Q: What does PBE+U give for Al2GaGd2 (Fdd2, orthorhombic)?
A: The volume is 23 Å³/atom.

Measurements on SiC (β, F-43m) find a formation enthalpy of -65.27 kJ/mol (298.15 K).
Task: estimate the MACE-MPA-0 (machine-learned potential) result for SiC (P-6m2, hexagonal).
Answer: formation energy 1.0 eV/atom

Q: What does PBE+D3(BJ) give for W3SnSe6Te2 (Pm, monoclinic)?
A: The density of states within about 0.4 eV of the Fermi level is 0.262 states/eV per atom.

Q: What does MACE-MPA-0 (machine-learned potential) give for SrPbTi2O6 (I-42m) (at 4 GPa)?
A: The volume is 12 Å³/atom.

Task: estimate the BLYP result for L12 Pt3Mn (Pm-3m, cubic) (remark: without LO-TO splitting).
Answer: highest zone-center phonon frequency 169 cm-1

Task: estimate the DFT-PBE result for CoCuOSe (R3m, rhombohedral).
Answer: volume 15 Å³/atom

Task: estimate the PET-OMat-S (machine-learned potential) result for CuNi2Co2 (R3m, rhombohedral).
Answer: shear modulus (Hill average) 83.55 GPa, Young's modulus (Hill average) 217.8 GPa, elastic constant C11 331.9 GPa, elastic constant C12 131.8 GPa, elastic constant C13 97.79 GPa and elastic constant C33 344.6 GPa

Task: estimate the SevenNet-l3i5 (machine-learned potential) result for Rb (P1, triclinic).
Answer: energy relative to the I41/amd structure 0.000 meV/atom

In experiments on ZnSe (P63mc), the band gap is 2.8 eV (wurtzite, 0 K, direct).
Q: What does HSE06@PBE give for wurtzite ZnSe (P63mc)?
A: The calculated band gap is 2.4 eV.

Task: estimate the revPBE result for NiPtZr2Si4 (Pm, monoclinic) (remark: doubtful: it includes the strain energy of another functional's geometry).
Answer: formation energy -0.6 eV/atom

Task: estimate the DFT-PBE result for AlNaTe2 (I4/mcm, tetragonal) (uniaxially strained by +1.5% along [100]) (remark: doubtful).
Answer: hole mass (harmonic mean over directions) 0.730 m_e

Task: estimate the DFT-HSE06 result for GaScN2 (P3m1, trigonal) (at a pressure of 3 GPa).
Answer: calculated smallest direct gap 3.264 eV